Simulation summary

Co2V2O7 (Fdd2, orthorhombic) | r2SCAN+U | formation energy -1.98 eV/atom
CsSb (P2_12_12_1, orthorhombic) | r2SCAN+rVV10 | formation energy -0.62 eV/atom
BiVSiO6 (Pc, monoclinic) | r2SCAN+rVV10 | formation energy -2.42 eV/atom
ScNb2Pd (Pmma, orthorhombic) | DFT (r2SCAN) | formation energy -0.45 eV/atom
Ca4O3 (P-3m1, trigonal) | DFT (r2SCAN) | formation energy -2.71 eV/atom
Zr3N4 (Cmcm, orthorhombic), NM calculation | DFT (r2SCAN) | formation energy -1.78 eV/atom
MgSe (Pnma, orthorhombic) | DFT (r2SCAN) | formation energy -1.41 eV/atom [experimental value: MgSe (NaCl type (B1), Fm-3m): formation enthalpy = -272 kJ/mol (298 K)]
Co4NiIr5 (P2/m, monoclinic) | DFT (r2SCAN) | formation energy 0.05 eV/atom